Na4CdAs2 (R-3m), +2.4% biaxial strain in (0001), no Poisson relaxation
functional: DFT (PBEsol)
hole effective mass mh* harmonically averaged over directions: 0.610 m₀
energy difference ΔE with respect to the unstrained lattice: 5.030 meV/atom
mean in-plane normal stress in the tension-positive convention: 1.132 GPa

CuFeBr2I2 (P1)
functional: HSE06 hybrid DFT
hole effective mass mh* harmonically averaged over directions: 2.177 m₀
maximum local spin moment: 3.930 μ_B

Li5PTe (P4/mmm)
functional: DFT (PBEsol)
hole effective mass mh* harmonically averaged over directions: 0.462 m₀
G_VRH: 29.77 GPa
VRH Young's modulus: 69.82 GPa
elastic constant C11: 88.94 GPa
elastic constant C12: -6.19 GPa

Ca6STeSe4 (C2/m)
functional: r2SCAN meta-GGA
hole effective mass mh* harmonically averaged over directions: 0.468 m₀

C17H10N5O8Se4 (P-1), on the lattice of C17H10N5O8S4
functional: r2SCAN+D3(BJ)
hole effective mass mh* harmonically averaged over directions: 1.903 m₀

pyrite-type platinum pernitride, uniaxial [001] strain of +1%
functional: HSE06 hybrid DFT
remark: doubtful
hole effective mass mh* harmonically averaged over directions: 0.278 m₀

CaSiH6 (R-3)
functional: EV93
hole effective mass mh* harmonically averaged over directions: 0.915 m₀

InGaS3 (R3m)
functional: HSE06+D3
remark: doubtful
hole effective mass mh* harmonically averaged over directions: 0.891 m₀